* rhombohedral Cr2Ti2WC5 (chromium titanium tungsten carbide) in #166, vanadium at the W position, 1 of 4 replaced: PBEsol electronic DOS in a window of about ±0.4 eV centered on the Fermi energy 0.518 states/eV per atom, near-EF spin polarization 19.71 %, net spin magnetisation per cell 8.419 μ_B, largest on-site spin moment 1.053 μ_B
* IrPd2Sn4 in R-3m: rev-vdW-DF2 electronic DOS in a window of about ±0.2 eV centered on the Fermi energy 0.343 states/eV per atom
* trigonal K3Ta2PbO9 (potassium tantalum lead oxide) in #164: vdW-DF-cx electronic DOS in a window of about ±0.4 eV centered on the Fermi energy 0.437 states/eV per atom
* hexagonal Zr3Ti3Ge2P in #189: PBEsol electronic DOS in a window of about ±0.4 eV centered on the Fermi energy 0.499 states/eV per atom
* LiBaP in P-6m2, (11-20) surface, 13.1 Å film: HSE06 ionization potential 2.99 eV
* Ta2Cr2O11 in R-3m, H substituting for O (site 3 of 3), 1 in 22: HSE06 (remark: doubtful: differences from other cells or methods may come from unequal k-meshes, smearings or other settings) largest on-site spin moment 0.894 μ_B
* cubic FrCrN2 (francium chromium nitride) in #227, Mn at the Cr position (MnCr), 1 of 8 replaced: r2SCAN (remark: doubtful) substitutional energy 0.86 eV
* CsCuSe in Cmcm: r2SCAN calculated min. direct gap 1.818 eV
* orthorhombic Y2PtSi (yttrium platinum silicide) in #38, (010) face, 5.9 Å thick film: rev-vdW-DF2 calculated energy gap 0.00 eV
* trigonal KCrS2 (potassium chromium sulfide) in #164, (10-10) face, 12.4 Å thick film: r2SCAN+SOC electron affinity 3.11 eV
* WP2 in C2/m, (010) surface, 7.9 Å film: PBEsol workfunction 4.91 eV
* B11 TiAg in P4/nmm, Zr substituting for Ti, 1 in 16: r2SCAN+SOC electronic DOS in a window of about ±0.4 eV centered on the Fermi energy 0.520 states/eV per atom
* Ga6PSb5 in Pm, neutral Sb vacancy (site 1 of 5), 24-atom cell: r2SCAN electronic DOS in a window of about ±0.4 eV centered on the Fermi energy 0.272 states/eV per atom
* orthorhombic Ca3RhCu intermetallic in #59, (001) face, 12.9 Å thick film: optB88-vdW workfunction 3.44 eV
* AgAu3In8 in P422: HSE06 calculated energy gap 0.00 eV
* Zn4SSe2Te in Amm2: Stillinger-Weber (force field) cell volume per atom 23.6 Å^3/atom
* monoclinic Ca4PBr5(010) surface in #12, 4.2 Å thick film: r2SCAN electron affinity 2.65 eV
* Pt3AgAu in Cm: PET-OMAD-S (machine-learned potential) cell volume per atom 15.6 Å^3/atom
* bixbyite In2O3, Y at the In position (YIn) (site 2 of 2), 1 of 16 replaced: r2SCAN substitutional energy -4.79 eV
* SnAt2 in P63mc, sheet, 1 layer: LDA calculated min. direct gap 2.053 eV
* monoclinic InGaSTe in #6, neutral S-site vacancy (VS) (next to 1 Ga and 2 In), relative to the pure elements, supercell of 32 atoms: PBEsol+D3(BJ) (remark: doubtful: it includes the strain energy of another functional's geometry) ΔEf 2.62 eV
* PuSb in Fm-3m, (001) surface, 12.3 Å film: r2SCAN (remark: doubtful: the cell isn't fully relaxed) net spin moment 2.51 μ_B/atom
* orthorhombic Ni6InPdSn3Sb in #25: r2SCAN+rVV10 (remark: doubtful: it includes the strain energy of another functional's geometry) formation energy -0.20 eV atom⁻¹
* tetragonal HfZr4C5 (hafnium zirconium carbide) in #139: PET-OMat-S (machine-learned potential) Voigt–Reuss–Hill shear modulus 158.2 GPa, polycrystalline Young's modulus (Hill) 383.5 GPa, c11 427.9 GPa, c12 133.0 GPa, c13 104.7 GPa, c33 457.6 GPa
* hexagonal InGaO3 (indium gallium oxide) in #169: HSE06 strong-absorption edge at α = 10 × 10⁴ cm⁻¹ 4.575 eV, reflectance R at λ = 589 nm 7.589 %, refractive index at a wavelength of 589 nm 1.760, optical extinction coefficient at a wavelength of 589 nm 0.000, refractive index at a wavelength of 193 nm 1.837, optical extinction coefficient at a wavelength of 193 nm 0.485
* monoclinic MgY2Te4 (magnesium yttrium telluride) in #12, (010) face, 10.6 Å thick film: PBEsol electron affinity 4.01 eV
* tetragonal Au4Cu intermetallic in #139: EAM (force field) K0 178 GPa
* Bi2Te3-type In2Te3, Zr at the In position (ZrIn), 1 of 14 replaced: PET-OMAD-S (machine-learned potential) (remark: doubtful: it includes the strain energy of another functional's geometry) substitutional energy -1.39 eV
* trigonal Al4PAs3 in #156: PBEsol lowest q = 0 optical phonon frequency ν_opt (minus sign if imaginary) 57.34 cm^-1
* tetragonal LaSnO (lanthanum tin oxide) in #129, (100) face, 8.1 Å thick film: PBEsol workfunction 2.13 eV
* hexagonal ScNb2B6 (scandium niobium boride) in #191, (10-10) face, 4.6 Å thick film: r2SCAN mean NN distance 1.983 Å, geometric slab thickness excluding atomic radii 3.050 Å, shortest interatomic contact 1.753 Å
* LiO3 in Imm2, (010) surface, 12.4 Å film: LDA electronic DOS in a window of about ±0.2 eV centered on the Fermi energy 0.193 states/eV per atom